Simulation summary

r2SCAN meta-GGA run on Ti2AgN (#194) finished: net spin moment = 0.0 Bohr magnetons per atom
vdW-DF-cx run on LaGeI (#166) finished: net spin moment = 0.0 Bohr magnetons per atom